Simulation summary

With WC, we obtain for the (100) surface plane of orthorhombic Ba3 Ge2 In2 [Immm] (6.7 Å film) a work function Φ of 2.23 eV.

Calculations on the (11-20) surface of Y3Sc2 [R-3m] (5.1 Å film) with DFT (r2SCAN) yield a work function Φ of 3.06 eV.

With HSE12s+SOC, we obtain for the (010) surface plane of orthorhombic C3 Nb2 Zr1 [Immm] (9.0 Å film) a work function Φ of 3.37 eV.

Calculations on the (10$\bar{1}$0) surface plane of hexagonal Ba1 Se3 Ta1 [P6$_3$/mmc] (6.1 Å film) with vdW-DF-cx (remark: doubtful) yield a work function Φ of 2.91 eV.